formula & case & theory & kinetic energy of the MoBr centre-of-mass motion normal to the surface after 169.7 fs [eV] & kinetic energy of the MoBr centre-of-mass motion normal to the surface after 229.36 fs [eV] & kinetic energy of the MoBr centre-of-mass motion normal to the surface after 313.36 fs [eV] \\
\hline
molybdenum (110) (clean starting surface, added bromine coverage 3.6 nm⁻²) & recoil ejection of MoBr from the surface, outward-normal kick to the whole MoBr group incl. shared ligands, 10 Mo-Mo and 2 Br-Mo bonds to the surface, Mo 2.07 Å below the highest atom, 0.84 nm² cell, 0 K, single trajectory at 9.744 eV recoil & r2SCAN molecular dynamics & 1.07 & 0.45 & 0.22 \\